TaVPd10 (C2/m), in the HfTaPd10 lattice / HSE06 / calculated band gap: 0.0 eV
MgCdZn2S4 (P-42m), +2% biaxial strain in the (001) plane, other dimensions held / LDA / energy relative to the unstrained cell: 8.219 meV/atom / mean in-plane stress, positive in tension: 3.068 GPa
Ta3IrNi2 (P4/mmm) / r2SCAN / lattice constant a: 2.812 Å / lattice constant c: 11.16 Å / density: 16.05 g/cm³ / mean distance to the nearest neighbour: 2.706 Å / mean distance from Ta to its 12 nearest neighbours: 2.752 Å
BaIBr (Pnma) / r2SCAN / volume: 38 Å³/atom